Computed values

Q: What does HSE03 give for Mg$_2$SrP$_2$ (#139)?
A: The calculated band gap is 1.1 eV.

Task: estimate the AM05 result for PtRhB2 (I-4m2) (at 4.5 GPa).
Answer: calculated band gap 0.0 eV

Q: What does DFT-PBEsol give for CdLuCsBr$_6$ (#149)?
A: The shear modulus (Hill average) is 4.67 GPa, the Young's modulus (Hill average) is 12.52 GPa, the elastic constant C11 is 24.41 GPa, the elastic constant C12 is 12.02 GPa and the elastic constant C13 is 9.85 GPa.

Task: estimate the DFT (LDA) result for In3Al2P4Sb (R3m) (remark: doubtful: it includes the strain energy of another functional's geometry).
Answer: formation energy -0.2 eV per atom

Task: estimate the HISS result for Sn$_2$CdPbSe$_4$ (#10) (+1.6% biaxial strain parallel to (001), zero out-of-plane strain) (remark: doubtful: the cells may be in different spin or electronic states, so their differences needn't come from the stated change).
Answer: energy relative to the unstrained cell 3.320 meV/atom and mean in-plane stress, positive in tension 1.331 GPa

Task: estimate the DFT-r2SCAN result for PtMo (#51).
Answer: longest distance from Mo to its first shell of neighbours 2.832 Å

Q: What does DFT-PBEsol give for MoNb$_2$Si$_6$ (#21)?
A: The bulk modulus is 197 GPa.

Q: What does TPSS give for GaYCO (#166) (-3% strain applied along the [1$\bar{1}$00] axis)?
A: The calculated band gap is 0.6 eV.